Simulation summary

a-In–Ga–Zn–O with cation ratio In:Ga:Zn = 1:1:2, Zn atom (bonded to 3 O and 1 H; to 4 O without the defect; 1.87 Å from the defect) at an O vacancy holding two H (charge 0; as two H on metals; the missing O was bonded to 1 Ga and 2 Zn; nearest metals Ga at 1.9 Å, Zn at 1.9 Å, Zn at 2.1 Å, Zn at 3.1 Å and Ga at 3.3 Å)
functional: LAK on r2SCAN geometries
remark: such values missed their lab check; a learned potential made the glass
⁶⁷Zn C_Q: 29.5 MHz

a single Al adatom at a B step (with a triangular microfacet) of Mg(0001)
functional: RPBE
remark: the same calculation in r2SCAN+rVV10 missed its lab check on barriers; the adatom is metastable, as it's lower once it enters or rearranges the surface
terrace hopping barrier, upper terrace: 0.011 eV
edge-diffusion activation barrier at the lower step edge (hop mechanism): 0.239 eV
E_a for step descent by hopping (initial state at the upper step edge): 0.306 eV
Ehrlich–Schwoebel barrier for hopping (step-descent saddle energy minus terrace saddle energy): 0.295 eV
descent saddle-point energy for the exchange mechanism, relative to the upper-edge adsorption site: 0.004 eV
Schwoebel barrier for exchange at the step edge (descent saddle less terrace saddle): -0.006 eV

hydroxylated m-HfO₂(1̄11) with terminal and bridging OH coverages of 2.3 and 2.3 nm⁻², C atom (in C12H30N4W; bonded to N and 3 C; C-N 1.44 Å, C-C 1.53 to 1.54 Å) of reacted W(NtBu)2(NMe2)2 (turned into C12H31N4OW (with OH from the slab, on Hf and O)), at a coverage of 0.57/nm²
functional: HSE06 ΔSCF on r2SCAN+rVV10 geometries
remark: its lab check passed, but had no case like this; other products may be lower
binding energy E_b of the carbon 1s level with respect to the vacuum level of the surface without adsorbates (calibrated to one measured line): 291.43 eV

amorphous In-Ga oxide (In:Ga = 1:2), O atom (bonded to 1 In and 2 Ga at 1.84 to 2.11 Å) (the lower in coupling of 2 such), defect-free, quenched sample 7
functional: r2SCAN
remark: such values missed their lab check; a learned potential made the glass
nuclear quadrupole coupling constant C_Q of ¹⁷O: 4.03 MHz
electric field gradient asymmetry parameter: 0.29

a-In–Ga–Zn–O with cation ratio In:Ga:Zn = 3:1:2, O atom (bonded to 1 In, 1 Ga and 1 Zn; 2.86 Å from the defect) at an O vacancy holding two H (charge 0; as two H on metals; the missing O was bonded to 1 In and 2 Zn; nearest metals Zn at 2.0 Å, In at 2.0 Å, Zn at 2.3 Å, In at 3.2 Å and Ga at 3.5 Å)
functional: HSE06 on r2SCAN geometries
remark: such values missed their lab check; a learned potential made the glass
nuclear quadrupole coupling constant C_Q of ¹⁷O: 3.76 MHz

Al(N(CH₃)₂)2I adsorbed on the aluminum-terminated (110) face of D0₂₃-type ZrAl₃
functional: rev-vdW-DF2
remark: some starts fell apart, so it may be short-lived
ΔZPVE on adsorption: 0.05 eV
net Bader charge of the adsorbate: -1.08 e
adsorbate-induced work function change, one adsorbate per 1.47 nm²: -0.29 eV
top harmonic vibrational frequency of the adsorbed species: 3017 cm-1

non-crystalline In-Zn oxide of metal composition In:Zn = 5:1, In atom (bonded to 4 O at 2.03 to 2.12 Å), quenched, defect-free, sample ID 7
functional: HSE06 on r2SCAN geometries
remark: such values missed their lab check, which had only other elements; a learned potential made the glass
C_Q (e²qQ/h) of ¹¹⁵In: 325 MHz

AlN(101̄0) with F on all top-layer Al sites and H on all top-layer N sites, one atom per site, recoil ejection of F from the surface, one trajectory with 7.99 eV imparted along the outward normal to the topmost atom, F, held to the surface by 1 F-Al bond, 0.93 nm² surface cell at 0 K
functional: r2SCAN molecular dynamics
height gained by the fluorine atom after 6.2 fs: 0.54 Å
height gained by the fluorine atom after 13.44 fs: 1.07 Å
height gained by the fluorine atom after 20.64 fs: 1.50 Å
height gained by the fluorine atom after 31.14 fs: 2.02 Å
height gained by the fluorine atom after 44.64 fs: 2.54 Å
height gained by the fluorine atom after 59.64 fs: 3.04 Å

monoclinic ZrO₂ in P2₁/c, complex formed by an Al-for-Zr substitution and a Si-for-Zr substitution (Al_{Zr}–Si_{Zr}), q = -1
functional: r2SCAN
Bader charge of one Zr atom 4.0 Å from the defect center: 2.65 e
Bader charge of one O atom 4.5 Å from the defect center: -1.29 e
Bader charge of one Zr atom 5.4 Å from the defect center: 2.65 e

Ca-substituted wurtzite Zn₀.₆₇Mg₀.₃₃O (16.7% cation-site substitution), 0 GPa, one Zn₂₄Mg₁₆Ca₈O₄₈ quasirandom supercell, lowest of the unconstrained ferroelectric switching paths found, 48 formula units
functional: HSE06 on r2SCAN+rVV10 geometries
theoretical bandgap energy (at the transition state): 3.59 eV

monoclinic Ga₂O₃, Co-for-Ga substitution (Co_{Ga}), Ga site type: 6 × O at mean 2.00 Å, spin polarization 0 μB at q = 0 and 1 μB at q = -1, metastable minimum used for q = -1
functional: DD-r2SCAN
remark: the spin is unsure; a lower electronic state was found; such values missed their lab check
vertical PL energy, conduction band electron captured by the defect at q = 0: 0.47 eV
vertical absorption energy for exciting an electron from the defect at charge -1 to the conduction band: 3.48 eV

C in Fd-3m, Ge on C's site next to Mg on C's site, net spin 0 μB at charge 0 and 1 μB at charge -1
functional: HISS + one-dimensional multiphonon theory with HSE06 coupling
remark: it has rearranged away from the named sites; the carrier changes its orbital on the way; from an extrapolated curve; such values missed their lab check badly, and real capture can be far faster
direct non-radiative multiphonon capture cross-section for electrons at 300 K, defect initially in charge state 0: 5.9e-17 cm²

the reaction Co(tmeda)Cl2* → Co(CH3N(CH2)CH2CH2N(CH3)CH3)Cl2* + H* on Co/Si-terminated CoSi(100) precovered with 3.8 I per nm², 1.56 nm² cell, tmeda: tetramethylethylenediamine
functional: harmonic transition-state theory on RPBE//rev-vdW-DF2
remark: the search may have missed a lower arrangement of the layer; any barrier to entering the layer is left out; may be too fast, as any rise to the separated fragments isn't counted
log10 of the probability of reaction per impinging gas molecule at 300 °C, provided the layer does not block it: -27.3

shorted metal-ferroelectric-metal structure of Pca2_1 ZrO₂(001) with Ti-terminated TiN(111) as top and bottom electrodes, 8 cation planes thick, rock-salt TiN strained to fit the film, abrupt single-domain model, polarization counted from cubic fluorite, with 1/2 H added for each outermost cation at its top interface, polarized toward the top interface
functional: PBEsol on r2SCAN+rVV10 geometries
remark: not checked against measurements
out-of-plane E-field in the film (negative if depolarizing): -1.5 MV/cm

vapor-phase conversion of MoO₂I₂ and BCl₃ into MoO₂ClI and BCl₂I by exchange of ligands
functional: transition-state theory with Eckart tunneling on CCSD(T)//ωB97X-D3(BJ)
remark: not checked against measurements; a lower saddle may exist; its basis overbinds saddles with such heavy atoms, so the barrier is probably too low
log₁₀[k_∞(100 °C)/(cm³ molec⁻¹ s⁻¹)]: -23.3
log₁₀[k_∞(200 °C)/(cm³ molec⁻¹ s⁻¹)]: -21.5
log₁₀[k_∞(300 °C)/(cm³ molec⁻¹ s⁻¹)]: -20.3
log₁₀[k_∞(400 °C)/(cm³ molec⁻¹ s⁻¹)]: -19.4

cubic Y₂O₃ in Ia3̄, vacancy-assisted diffusion of substitutional Zr on Y sites, path: the lowest for long-range travel, charge -2
functional: r2SCAN
remark: a rival form or path lies close; not checked against measurements
activation volume for migration (positive when the barrier increases with pressure): 5.5 Å³
strain derivative of the migration barrier for biaxial strain in the (001) plane (tensile positive), minimum over orientations: -245 meV/%
strain derivative of the migration barrier for biaxial strain in the (001) plane (tensile positive), maximum over orientations: 78 meV/%
min. dE_m/dε over orientations (uniaxial stress ∥ [110], tensile ε > 0): -153 meV/%
highest change in migration barrier per unit tensile strain over all orientations, uniaxial stress along [110]: 53 meV/%